Calculations on SiCl3OC(CH3)(CHC(CH3)(O))(ads) → acac(ads) + SiCl3(ads) on NiSi(010) with Ni/Si termination (axes b < a < c) (acac: acetylacetonate) with r²SCAN+rVV10//rev-vdW-DF2 (remark: not checked against measurements; a lower, chelated state may have been missed) yield a reaction energy at infinite separation of the adsorbed species of -1.18 eV. Calculations on a surface O atom (bonded to 2 Sn, and to In of the adsorbate; 0.7 Å below the adsorbate-free surface's top heavy atom) beside the adsorbed product of the step O-InMe2* + H2O → O-InMe(OH)* + CH4 (earlier: InMe3 binds at O-H and loses Me as CH4) on hydroxylated rutile-phase SnO2(110) with 4.7 on-top OH and 4.7 bridging OH per square nanometre (coverage 0.78 per nm²) with HSE06 ΔSCF on r²SCAN+rVV10 geometries (remark: its lab check passed, but had no case like this; the product may have lower forms) yield an O 1s binding energy (referenced to the vacuum level of the adsorbate-free surface, calibrated to one measured line) of 536.16 eV and an O 1s chemical shift referenced to the substrate's own O 1s line of 0.13 eV. Calculations on a C dangling bond (backed by three Si, a C adatom over a second-layer C) near the interface of SiO2 on the polar faces of 4H-SiC (model 2) (0.5 Å into the amorphous SiO2 from interface 1, the Si face, (0001), of 4H-SiC against SiO2, total charge 0, reaction: C• + H2 → C-H + H) with r²SCAN (remark: one path at one site in one model; the released atom ends up bonded, not free; only H's modes are counted; the same calculation in HSE06 missed its lab check) yield a ZPE(TS) − ZPE(initial state), H isotope of -0.086 eV, a ZPE correction to E_a,fwd with D in place of H of -0.061 eV, a zero-point energy correction to the reverse barrier for hydrogen of -0.187 eV, a zero-point energy correction to the reverse barrier for deuterium of -0.132 eV, a reaction ZPE change, products minus reactants, with ¹H of 0.101 eV and a ZPE(final state) − ZPE(initial state), D isotope of 0.071 eV. Calculations on the vacancy-Mg pair (VGa–MgGa) in wurtzite gallium nitride (net spin 2 μB at charge 0 and 3 μB at charge -1, in a metastable form at charge 0) with HSE (remark: may be a broken-symmetry spin state; the spin is unsure; the carrier changes its orbital on the way; such barriers missed their lab check, and real ones can be far lower) yield a Marcus hole-capture barrier, q = -1 of 0.21 eV.